Computed values

Within DFT-PBEsol, Sr₂AsF (space group R3̄m) is found to have a V/N of 25.1 Å3/atom.